r2SCAN+rVV10 predicts that the ligand transfer O* + BF3 → O-BF2* + F*, which hands F to a top In atom (originally bonded to 5 O) on (111)-oriented bixbyite In2O3 with a clean surface (1.78 nm² supercell) (remark: the ligand ends on another atom) has a F-In distance in the product between the atoms that were meant to bond of 3.65 Å and an equilibrium length of the newly formed B-O bond in the optimized product structure of 1.35 Å.